According to LAK, Ir3Lu5 (P63/mcm) (r2SCAN-relaxed structure) has a G/A (ballistic) across (0001) of 0.247 ×10¹⁵ S/m², a G/A (ballistic) across (10-10) of 0.249 ×10¹⁵ S/m², a G/A (ballistic) across (11-20) of 0.248 ×10¹⁵ S/m² and a G/A (ballistic) across (10-11) of 0.261 ×10¹⁵ S/m².
At the HSE06 hybrid DFT level, Pt3Si (Pnma) (r2SCAN cell and atomic positions, with b > a > c) shows a G/A (ballistic) across (111) of 0.243 ×10¹⁵ S/m².
According to LAK, hexagonal molybdenum phosphide (r2SCAN-relaxed structure) has a G/A (ballistic) across (0001) of 0.726 ×10¹⁵ S/m², a G/A (ballistic) across (10-10) of 0.579 ×10¹⁵ S/m², a G/A (ballistic) across (11-20) of 0.584 ×10¹⁵ S/m² and a G/A (ballistic) across (10-11) of 0.670 ×10¹⁵ S/m².
According to HSE06 hybrid DFT, rock-salt scandium bismuthide (Fm-3m) (r2SCAN-relaxed structure) (remark: without dispersion, so weakly bound layers or chains may lie too far apart) has a G/A (ballistic) across (001) of 0.120 ×10¹⁵ S/m², a G/A (ballistic) across (110) of 0.123 ×10¹⁵ S/m² and a G/A (ballistic) across (111) of 0.125 ×10¹⁵ S/m².
According to r2SCAN+SOC, rock-salt yttrium monotelluride (r2SCAN-relaxed structure) (remark: without dispersion, so weakly bound layers or chains may lie too far apart; the lattice has imaginary phonons at 295 K in one or more functionals) has a G/A (ballistic) across (001) of 0.554 ×10¹⁵ S/m², a G/A (ballistic) across (110) of 0.621 ×10¹⁵ S/m² and a G/A (ballistic) across (111) of 0.652 ×10¹⁵ S/m².
According to RPBE, Zr4Al3 (P6/mmm) (remark: not checked against measurements) has a G/A (ballistic) across (0001) of 0.498 ×10¹⁵ S/m², a G/A (ballistic) across (10-10) of 0.341 ×10¹⁵ S/m², a G/A (ballistic) across (11-20) of 0.337 ×10¹⁵ S/m², a G/A (ballistic) across (10-11) of 0.477 ×10¹⁵ S/m² and an orientation-averaged ballistic conductance per unit area of 0.435 ×10¹⁵ S/m².
At the DFT (PBEsol) level, La3B2N4 (Immm) (r²SCAN geometry, a < b < c setting) shows a G/A (ballistic) across (001) of 0.137 ×10¹⁵ S/m², a G/A (ballistic) across (100) of 0.207 ×10¹⁵ S/m², a G/A (ballistic) across (010) of 0.206 ×10¹⁵ S/m², a G/A (ballistic) across (110) of 0.200 ×10¹⁵ S/m², a G/A (ballistic) across (101) of 0.200 ×10¹⁵ S/m² and a G/A (ballistic) across (011) of 0.191 ×10¹⁵ S/m².
At the r2SCAN meta-GGA level, GaPt3 (I4/mcm) (r2SCAN-relaxed structure) (remark: the lattice has imaginary phonons at 295 K in one or more functionals) shows a G/A (ballistic) across (001) of 0.503 ×10¹⁵ S/m², a G/A (ballistic) across (100) of 0.576 ×10¹⁵ S/m², a G/A (ballistic) across (110) of 0.595 ×10¹⁵ S/m², a G/A (ballistic) across (101) of 0.576 ×10¹⁵ S/m² and a G/A (ballistic) across (111) of 0.584 ×10¹⁵ S/m².
At the r2SCAN meta-GGA level, Zn17Lu2 (R-3m) (r2SCAN-relaxed structure) shows a G/A (ballistic) across (0001) of 0.396 ×10¹⁵ S/m², a G/A (ballistic) across (10-10) of 0.389 ×10¹⁵ S/m², a G/A (ballistic) across (11-20) of 0.385 ×10¹⁵ S/m² and a G/A (ballistic) across (10-11) of 0.396 ×10¹⁵ S/m².
At the RPBE level, CoSn-type InNi (remark: not checked against measurements) shows a G/A (ballistic) across (0001) of 0.883 ×10¹⁵ S/m², a G/A (ballistic) across (10-10) of 0.322 ×10¹⁵ S/m², a G/A (ballistic) across (11-20) of 0.325 ×10¹⁵ S/m², a G/A (ballistic) across (10-11) of 0.685 ×10¹⁵ S/m² and an orientation-averaged ballistic conductance per unit area of 0.547 ×10¹⁵ S/m².
According to LAK, YMgAg (P-62m) (r2SCAN structure) has a G/A (ballistic) across (0001) of 0.649 ×10¹⁵ S/m², a G/A (ballistic) across (10-10) of 0.384 ×10¹⁵ S/m², a G/A (ballistic) across (11-20) of 0.384 ×10¹⁵ S/m² and a G/A (ballistic) across (10-11) of 0.639 ×10¹⁵ S/m².
At the HSE06 hybrid DFT level, In4PtSr (Cmcm) (r2SCAN-relaxed structure, a < c < b) shows a G/A (ballistic) across (111) of 0.466 ×10¹⁵ S/m².